formula  symmetry  case  theory  remark  result
intermetallic ScMnAl  #74  neutral scandium-on-manganese antisite (Sc_Mn), 36-atom host supercell, chemical potentials taken from the elemental phases  r2SCAN+rVV10  doubtful: it includes the strain energy of another functional's geometry  formation energy -3.8 eV
intermetallic Ti8Al(001) slab  #139  5.9-Å-thick slab  HSE06  doubtful: it includes the strain energy of another functional's geometry  surface energy 1.9 J/m2
intermetallic Hf3Co  #63  neutral cobalt vacancy (V_Co), cobalt-rich, 24 atoms/cell  r2SCAN  -  formation energy 1.4 eV
TlTaF6  R-3  Zn substituting for Tl, 1 in 4  PBEsol  -  lattice constant a 6.073 Å; lattice constant c 16.15 Å; mean distance from the doped site to its 6 nearest neighbours 2.603 Å; change in volume per atom -5.809 %
hafnium titanium nitride (HfTi2N2)  #71  (010) face, 8.2-Å-thick slab  BEEF-vdW  doubtful: it includes the strain energy of another functional's geometry  surface energy 1.8 J/m2
Ag2Cu2Al3  R3m  -  PBEsol  -  density of states within about 0.4 eV of the Fermi level 0.280 states/eV per atom
TaNbAsP  Cc  Si substituting for As (site 1 of 2), 1 in 8  r2SCAN+SOC  doubtful: it includes the strain energy of another functional's geometry  substitution energy 1.0 eV
MgTe (magnesium telluride)  -  slab cut parallel to the (010) plane, approx. thickness 14 Å, Se instead of the outermost Te  PBEsol  -  calculated smallest direct gap 1.988 eV